First-principles data

r²SCAN+rVV10 gives Cs$_2$LaLuS$_4$ (P$\bar{3}$m1, #164) a field gradient Vzz (Cs) of -16.8 ×10²¹ V/m², a field gradient's asymmetry (Cs) of 0.00, a quadrupole coupling size (Cs) of 1.40 MHz, a highest NQR line (Cs) of 0.299 MHz, a field gradient Vzz (La) of 2.29 ×10²¹ V/m² and a field gradient's asymmetry (La) of 0.00.
r2SCAN gives AlCaIrZn (C2/m, #12) a field gradient Vzz (Ca) of -3.96 ×10²¹ V/m², a field gradient's asymmetry (Ca) of 0.89, a quadrupole coupling size (Ca) of 3.91 MHz, a highest NQR line (Ca) of 0.767 MHz, a field gradient Vzz (Zn) of 5.67 ×10²¹ V/m² and a field gradient's asymmetry (Zn) of 0.60.
r2SCAN predicts that Ag$_4$In$_3$ (I4/mmm, #139) has a colour CIELAB (L*) of 89, a colour CIELAB (a*) of 2, a colour CIELAB (b*) of -2 and a colour CIELAB (C*) of 3.
HSE06 predicts that BaO$_8$P$_2$Ti (P$\bar{3}$m1, #164) has a theoretical band gap of 4.06 eV. Measurements on BaO8P2Ti (phase not stated) find a band gap of 3.8 eV (298 K).
r²SCAN+U gives Na3Mn3GeO8 (C2/m) an energy above hull of 10 meV/atom and a density of 4.27 g/cm³.
r2SCAN predicts that Fe$_4$P$_3$ (C2/m, #12) has a nearest neighbours (Fe–P) of 2.17 Å.
r2SCAN predicts that CaCuGeLa (F$\bar{4}$3m, #216) has a plasma frequency of 2.65 eV, a rms Fermi velocity of 4.97 ×10⁵ m/s and a resistivity times mean free path of 38.1 ×10⁻¹⁶ Ω m².
r2SCAN predicts that CaCo$_2$GeP (I4mm, #107) has an electrons per atom (filled shells, P 3p) of 3.9 and a band centre from the Fermi level (filled shells, P 3p) of -4.73 eV.
r²SCAN+rVV10 gives C13H11FO4 (P-1) an elastic constant (C11) of 22.8 GPa, an elastic constant (C12) of 16.0 GPa, an elastic constant (C13) of 8.0 GPa, an elastic constant (C22) of 25.6 GPa, an elastic constant (C23) of 9.4 GPa and an elastic constant (C33) of 17.5 GPa.
r²SCAN+rVV10 predicts that InSe$_6$Ta$_3$ (P6$_3$/mcm, #193) has a band centre from the Fermi level (filled shells, Se 4p) of -3.40 eV.
r²SCAN+rVV10 predicts that Fr2NaAmCl6 (Fm-3m) has a nearest neighbours (Am–Cl) of 2.69 Å, a nearest neighbours (Na–Cl) of 2.72 Å and a nearest neighbours (Fr–Cl) of 3.82 Å.
r²SCAN+U+rVV10 shifted to the HSE06 gap predicts that AlCrCl6 (C2) has a refractive index at 589 nm (perpendicular to the ab plane) of 1.88, a refractive index at 589 nm (along a) of 1.95 and a refractive index at 589 nm (along b) of 1.95.